At the DFT-PBEsol level, non-polar orthorhombic (Pbcn) HfO2 with Ti on 6.25% of the cation sites (clamped to the polar phase's (001) plane at +2% biaxial strain, in its own lowest orientation, one quasi-random Hf30Ti2O64 cell) (remark: not checked against measurements) shows an energy relative to the polar Pca21 film of 105.7 meV per formula unit.